Computed values

Q: What does HSE06 give for Co2N (space group Pnnm)?
A: The enthalpy of formation is 0.6 eV atom⁻¹.

Q: What does rev-vdW-DF2 give for BaClO (space group C2/m) (remark: without LO-TO splitting)?
A: The top zone-centre optical mode is 796 cm-1.

Task: estimate the PBEsol result for BiSTe (space group P1) (remark: doubtful: the cell and its end members may not have kept one structure).
Answer: E_mix (ref. BiS2 and BiTe2, both P-1) 26.13 meV/atom

Task: estimate the HSE06 result for LiNbO3-type MgTiO3 (space group R3c).
Answer: theoretical energy gap 5.1 eV
Measurements on MgTiO3 (geikielite, R-3) find a band gap of 3.7 eV.